Simulation summary

* In2MgN2 (space group R-3m): HSE06 with spin-orbit coupling where it matters, averaged at 300 K, over all directions HSE06 mean hole effective mass mh* 0.53 m0
* kesterite Ag2GeS4Zn (space group I-4): HSE06 with spin-orbit coupling where it matters, averaged at 300 K, over all directions HSE06 mean hole effective mass mh* 1.10 m0
* AsCuGeTe (space group I212121), carriers: holes: HSE06 with spin-orbit coupling where it matters, averaged at 300 K, over all directions HSE06 mean hole effective mass mh* 0.24 m0
* AsCu3S3Se (space group Cm): HSE06 with spin-orbit coupling where it matters, averaged at 300 K, over all directions HSE06 mean hole effective mass mh* 0.70 m0